Computed values

compound, space group, system, functional, remark, result
silicon–cobalt neutral-atom pair in isolation, -, "lowest state found, a positive value means Co is the positive end of the dipole", scalar-relativistic r2SCAN, -, dipole moment μ at an interatomic distance of 1.1 Å -1.53 D; dipole moment μ at an interatomic distance of 1.2 Å -1.00 D; dipole moment μ at an interatomic distance of 1.3 Å -0.39 D; dipole moment μ at an interatomic distance of 1.4 Å 0.16 D; dipole moment μ at an interatomic distance of 1.5 Å 0.22 D; dipole moment μ at an interatomic distance of 1.6 Å 0.50 D
electron-impact cracking of SiH2FI gas to SiH2I⁺ + F + 2e⁻, -, -, B2GP-PLYP-D3(BJ)//ωB97X-D3(BJ), not checked against measurements, thermochemical onset at 0 K 13.93 eV
an isolated pair of neutral Nb and Rh atoms, -, "lowest electronic state found, relative to the separate atoms", scalar-relativistic r2SCAN, not checked against measurements, energy relative to the separated atoms at R = 1.3 Å 37.00 eV; energy relative to the separated atoms at R = 1.4 Å 20.03 eV; energy relative to the separated atoms at R = 1.5 Å 9.587 eV; energy relative to the separated atoms at R = 1.6 Å 3.254 eV; energy relative to the separated atoms at R = 1.8 Å -2.557 eV; energy relative to the separated atoms at R = 2 Å -4.020 eV
splitting of CH2C(O)CHCC* into co-products CCCHCO* and CH2* on the (10-11) face of ruthenium, -, -, RPBE//rev-vdW-DF2, -, activation barrier relative to the adsorbed reactant 1.04 eV
the reaction SiF3N(CH3)2* → N(CH3)2* + SiF3* on Si-terminated TaSi2(10-12), -, -, r2SCAN+rVV10//rev-vdW-DF2, the same calculation in rev-vdW-DF2 missed its lab check, activation barrier relative to the adsorbed reactant 0.33 eV; transition-state energy relative to the gas-phase reactant -0.31 eV
single Ru adatom on Cu(100) with Cr in a quarter of its top layer, -, -, DFT-PBEsol, a lower site may have been missed; functionals disagree on its spin; the added element's arrangement is assumed, "shortest interatomic distance to Cr at the equilibrium adsorption site (lowest in energy) 2.00 Å; perpendicular height over the clean surface's highest atom, in the most favorable site 1.34 Å; Bader charge in the most favourable adsorption site -0.23 e; adatom spin moment magnitude (Hirshfeld) at the preferred adsorption site 0.31 μB"
gas-phase abstraction Ru(C6H6)(chd) + OH → Ru(cyclo[CH2CHCHCHCHCH])(C6H6) + H2O, -, "chd: 1,3-cyclohexadiene", ωB97X-D3(BJ), -, Hirshfeld charge of Ru in the first product 0.29 e; newly formed O–H bond distance in product 2 0.96 Å; Mayer bond order between the newly bonded O and H atoms in the second product 1.00; q_Hirshfeld(O) in product 2 -0.33 e
2H-molybdenum disulphide, -, tungsten at the molybdenum position, hybrid DFT (HSE06), a further charge may be stable, stable dopant charge state q (the only one) 0.00 e
surface reaction Ti(C2H5)I3* + H* → TiI3* + C2H6* on the Al-terminated Al3Ti(110) surface, -, -, harmonic transition-state theory on rev-vdW-DF2, this method missed its lab check on barriers, "log10 of the forward rate coefficient in s⁻¹ per surface site at 200 °C, for unit coverages of the reactants 3.7; log10 of the forward rate coefficient in s⁻¹ per surface site at 300 °C, for unit coverages of the reactants 5.5; log10 of the forward rate coefficient in s⁻¹ per surface site at 400 °C, for unit coverages of the reactants 6.7; log10 of the reverse reaction rate per site in s⁻¹ at unit coverages and 300 °C -0.8"
gas-phase reaction Si(NHtBu)(OMe)3 → Si(NH2)(OMe)3 + Me2C=CH2, -, -, ωB97M(2)//PBE0-D3(BJ), not checked against measurements, ΔrH(298 K) 68.4 kJ mol⁻¹
5-atom Bi cluster on the Ta(110) surface, -, adsorbed without reacting with the surface, RPBE, "the same calculation in r2SCAN+rVV10 missed its lab check; a larger cell may hold a lower, longer shape", energy of the heaped or upright form less the flat-lying form 4.52 eV
wurtzite AlN co-doped with Ca (8.33% of cation sites) and Hf (8.33% of cation sites), -, "cell and ions relaxed to zero stress, single Al40Ca4Hf4N48 SQS cell", DFT (r2SCAN), -, open-circuit longitudinal sound velocity along the c axis 8.89 km s⁻¹
substrate-free 1L 2H-MoSe2 with one Au adatom, -, -, rev-vdW-DF2, such values missed their lab check, donor level (+/0) above Ev 0.04 eV; donor level (+/0) below Ec 1.45 eV; CTL (+1/0) w.r.t. vacuum -5.49 eV; acceptor level (0/-) above Ev 1.15 eV; acceptor level (0/-) below Ec 0.34 eV; CTL (0/-1) w.r.t. vacuum -4.38 eV
reaction tmeda* → CH3N(CH3)CH2CHN(CH3)CH3* + H* on Al/Co-terminated CoAl(110), -, tmeda: tetramethylethylenediamine, harmonic transition-state theory on rev-vdW-DF2, "this method missed its lab check on barriers; the barrier may be too low, as DFT didn't follow the whole path", log₁₀ of the forward rate constant kf (s⁻¹) at 200 °C 8.5; log₁₀ of the forward rate constant kf (s⁻¹) at 300 °C 9.4; log₁₀ of the forward rate constant kf (s⁻¹) at 400 °C 10.0; log10 of the reverse reaction rate per site in s⁻¹ at unit coverages and 300 °C 3.2; log10 of the probability of reaction per surface impingement from the gas at 300 °C 0.0
osmium–platinum neutral-atom pair in isolation, -, "lowest-lying state found, unrestricted orbitals", scalar-relativistic PBE0, unlike r2SCAN's, net number of unpaired electrons at 1 Å 2
ordered Hf0.5Zr0.5O2, Pc, "tungsten at the hafnium position, N↑ − N↓ equivalent to 1 μB at q = -5 and 0 μB at q = -6", DFT (r2SCAN), one charge is never the lowest (negative U); the same atoms are lower as another defect; an unsure charge correction; one charge would lose its carrier to a band; such energies were too low in their lab check, vertical photoionisation energy for electron release from charge state -6 0.77 eV
second transition state in the aqueous cleavage of the Ge-H bond of Ge(GeH3)F2-H (a cluster model of germanium) by F⁻, -, "3 further explicit waters, etchant at 1 mol/L, associative path; at this point: Ge-O forms", B3LYP-D4/C-PCM, -, interatomic distance r(Ge-H) for the bond to the departing group 1.576 Å; imaginary frequency magnitude 64 cm⁻¹; length of the forming Ge–O bond 2.880 Å; angle between the forming bond and the leaving-group bond 84 °
an O vacancy with added N near the interface of amorphous Al2O3 on bixbyite In2O3(001), -, 7.3 Å into the bixbyite In2O3 from interface 1, hybrid DFT (HSE06), one site in one model, "net spin magnetic moment in charge state -1 0.00 μB; nearest-neighbor distance of the N atom, to In, charge state -1 2.088 Å; IAO charge of the N atom, charge state -1 -0.96 e"
perovskite-phase SrTiO3 with 1 titanium substituted for strontium and 1 strontium vacancy for every 8 formula units, -, "unstressed, most stable arrangement identified, Pm space group, pseudo-cubic notation with a ≤ b ≤ c", DFT (LDA), not checked against measurements; functionals give different space groups; omits the quantum motion that keeps real SrTiO3 non-polar; includes local shifts around the defects, mean polar off-centring of titanium along the a axis 0.000 Å; mean Ti polar displacement along the b axis 0.073 Å; mean Ti polar displacement along the c axis 0.267 Å
gas-phase reaction InFCl2 → InFCl + Cl, -, -, a collision-limit estimate on ωB97M-V//PBE0-D3(BJ), not checked against measurements, log10 of the upper-bound first-order rate constant (s⁻¹) in the high-pressure limit at 200 °C -22.6; log10 of the upper-bound first-order rate constant (s⁻¹) in the high-pressure limit at 300 °C -15.7; log10 of the upper-bound first-order rate constant (s⁻¹) in the high-pressure limit at 400 °C -10.8
bare monoclinic HfO2(-111) substrate, -, "ordered monolayer of the carboxylic acid C13H23F3O2 (R-COOH → RCOO* + H*, R = 12,12,12-trifluorododecyl, H* on a surface anion), 4.58 molecules per square nanometre, with 2 in the computational cell", r2SCAN+rVV10 on rev-vdW-DF2 geometries, this kind of calculation missed its lab check; such changes were mostly too negative, "change in work function after coating, taken as the vacuum-level step with band bending neglected 1.32 eV"
beta-gallium(III) oxide, C2/m, "complex formed by carbon at the oxygen position and a hydrogen interstitial, lowest-energy configuration for each charge state", DFT (r2SCAN), its two charges lie on unlike sites or axes; not checked against measurements, "transition level (+/-) above Ev 1.67 eV; pressure coefficient of the (+1/-1) transition level relative to the valence band maximum 1 meV/GPa; pressure dependence of the (+1/-1) level depth below EC, d(EC − ET)/dP 44 meV/GPa"
a-InGaZnO4 cooled at a rate of 270 × 10¹² K/s, -, "O atom (bonded to 1 In, 1 Ga and 1 Zn; 3.27 Å from the defect) at an O vacancy holding one H (charge +1; as H on metal; the missing O was bonded to 2 In and 1 Ga; nearest metals Ga at 1.9 Å, In at 2.3 Å, In at 2.6 Å, Zn at 2.8 Å and In at 3.1 Å)", DFT (r2SCAN), "not checked against measurements; a learned potential made the glass; without the cell's charged background, about 0.2 eV higher per unit of positive charge; with the core hole its sign may differ", O 1s XPS binding energy shift (initial-state approximation) referenced to the mean of all O sites in the defect-free film 0.45 eV; initial-state ΔBE(O 1s) vs. the same atom without the defect 0.20 eV
the gas-phase reaction NbO(OMe)3 → NbO(OMe)2 + OMe, -, -, a collision-limit estimate on r2SCAN-D4//PBE0-D3(BJ), not checked against measurements, log10 of the upper-bound first-order rate constant (s⁻¹) in the high-pressure limit at 200 °C -28.4; log10 of the upper-bound first-order rate constant (s⁻¹) in the high-pressure limit at 300 °C -20.0; log10 of the upper-bound first-order rate constant (s⁻¹) in the high-pressure limit at 400 °C -14.1
removal of one neutral fluorine atom from gaseous RuF(OH)⁻ to leave Ru(OH)⁻, -, -, ωB97M-V//ωB97X-D3(BJ), not checked against measurements; a ground state's spin is unsure, reaction energy for dissociation at 0 K 5.98 eV
methylated amorphous SiO2 with 2.8 Si-CH3/nm² and 1.4 OH/nm² (model of SiOCH), -, "reaction O-H* + IMe → O* and (IMe·H)* (IMe = 1,3-dimethylimidazol-2-ylidene), A = 1.45 nm², P = 10 Pa", transition-state theory on ωB97M-V//r2SCAN+rVV10, "r2SCAN+rVV10 missed its lab check on sticking probabilities; one patch of a glass that a learned potential made; the product can fall back, so it assumes a further step that takes 1 s; the slab may have a lower form", "log10 of the net rate per site in s⁻¹ at 150 °C, for this reaction in the absence of competing ones 0.5; log10 of the net rate per site in s⁻¹ at 250 °C, for this reaction in the absence of competing ones -2.1; log10 of the net rate per site in s⁻¹ at 350 °C, for this reaction in the absence of competing ones -3.9; log10 of the net rate per site in s⁻¹ at 450 °C, for this reaction in the absence of competing ones -5.3"
gas-phase abstraction reaction of Br atoms with Si2H6 to give SiH3SiH2 and HBr, -, -, ωB97M-V//ωB97X-D3(BJ), -, "reaction enthalpy ΔHr (298 K) 16.3 kJ mol⁻¹; reaction Gibbs free energy (T = 100 °C, p = 1 bar) 0.9 kJ mol⁻¹; reaction Gibbs free energy (T = 200 °C, p = 1 bar) -3.3 kJ mol⁻¹; reaction Gibbs free energy (T = 300 °C, p = 1 bar) -7.5 kJ mol⁻¹; reaction Gibbs free energy (T = 400 °C, p = 1 bar) -11.7 kJ mol⁻¹"
Pt(111) with 0.9 F/nm² on the terrace, -, "etch step *Pt + *F → PtF(g) (the Pt is an adatom, and takes F from the terrace), surface area of 1.07 nm² per cell", rev-vdW-DF2//r2SCAN+rVV10, not checked against measurements; another form of the site takes a further ligand with no barrier; its electronic state is in doubt; the saddle may be that of another motion, "activation barrier 0.24 eV; activation energy of the reverse reaction, measured from the adsorbed products 1.21 eV"
"aqueous conversion of [Cd(C6H4O2)(H2O)3] (distorted square pyramidal, singlet, ligand bound by 2 phenolic O) to [Cd(C6H5O2)(OH)(H2O)3] (trigonal bipyramidal, singlet, ligand bound by 1 phenolic O, protonated at phenolic O)", -, "balanced by liquid water; ligand, in any protonation state: catecholate", r2SCAN-D4/SMD//B3LYP-D4 with no outer waters, not checked against measurements, standard Gibbs free energy change at 25 °C 22.1 kJ mol⁻¹
bare monoclinic ZrO2(-111), -, "ordered monolayer of the carboxylic acid C3H6O2 (R-COOH → RCOO* + H*, R = ethyl, H* on a surface anion)", BEEF-vdW on rev-vdW-DF2 geometries, "not checked against measurements; a small difference, which magnifies errors", grafting energy per additional molecule between grafting densities of 2.25 and 4.51 nm⁻² (negative = favourable) -1.1 eV
substitutional Rh on the Ta site in amorphous Cu50Ta50, -, averaged over sites, DFT (r2SCAN), a learned potential made the glass, Rh Bader charge -1.08 e; V_Bader(Rh) 18.5 Å3; Rh magnetic moment 0.0 μB; minimum interatomic distance to Rh 2.51 Å
regular Si-O bond near the interface of nitrided SiO2 on 4H-SiC(11-20), -, "0.7 Å into the amorphous SiO2 from interface 1, total charge 0, reaction: Si-O + H2O → Si-OH + H-O", HISS + transition-state theory with a kT/h prefactor, one path at one site in one model; may include a change elsewhere in the stack; not checked against measurements, "log10(k_forward [s⁻¹]), ZPE included, at 125 °C -4.0; log10(k_forward [s⁻¹]), ZPE included, at 400 °C 3.1; log10 of the backward rate constant in s⁻¹, including ZPE correction, at 125 °C 10.4; log10 of the backward rate constant in s⁻¹, including ZPE correction, at 400 °C 11.6"